dielectric-dependent r²SCAN hybrid on r²SCAN geometries gives Si interstitial atom at the Si core of the edge-type Lomer dislocation in SiC [F-43m, No. 216] (Burgers vector 1/2⟨110⟩, line along ⟨110⟩, glide plane (001), core structure: 5/7 ring, one defect per 12.3 Å of line) (remark: the same calculation in r2SCAN missed its lab check in Si; an electronic state is unsure; the crystal between the cell's cores is strongly sheared) a defect–dislocation binding energy at midgap EF, q = +1 at the core and q = +3 in the bulk, positive for attraction of 6.31 eV.

HSE06 on r²SCAN geometries gives interstitial Pd at the 90° Shockley partial in Si [Fd-3m] (Burgers vector 1/6⟨112⟩, line along ⟨110⟩, glide plane (111), core structure: glide set, with the double-period reconstruction, one defect per 15.4 Å of line) (remark: the same calculation in r2SCAN missed its lab check) a defect–dislocation binding energy for q = 0, positive for attraction of 0.82 eV.